We ran HSE06 hybrid DFT on As4Ga5InP2 (Pm, #6) ((001)-plane biaxial strain: +1.2%) and found that its V/N is 23.3 Å³ per atom.
When C3H6Cl6Si3 (P-1, #2) (at a pressure of 2 GPa) is calculated with DD-RSH-CAM, the computed min. direct gap is 8.462 eV.
We ran BEEF-vdW on Ga4NSb3 (Pm-3m, #221) and found that its incompressibility is 53 GPa.
We ran HISS on Mg4Sn3 (Immm, #71) (at a pressure of 1.5 GPa) and found that its computed energy band gap is 0.00 eV.
We ran r2SCAN+D3(BJ) on CO2 phase III (uniaxial strain ∥ [100]: +1.2%) and found that its electron effective mass m* is 0.71 mₑ.
When CaO4Y2 (Fd-3m, #227) is calculated with HSE06 hybrid DFT, the V/N is 15.7 Å³ per atom.
When Ru8W (I4/mmm, #139) (+3% shear, axes [001] and [110]) is calculated with GFN1-xTB (tight binding), the strain energy is 7.440 meV atom⁻¹ and the τ is 5.451 GPa.
We ran vdW-DF3-opt2 on NRu2 (I4_1/amd, #141) and found that its computed energy band gap is 0.00 eV.